HSE06 run on alpha-Al2O3 (R-3c), Mg on Al's site next to N on O's site, charge +1, spin 1/2, about C1 symmetry finished: total spin population on the Al atoms = 0.02 electrons, total spin population on the Mg atoms = 0.01 electrons, total spin population on the N atoms = 0.74 electrons, total spin population on the O atoms = 0.23 electrons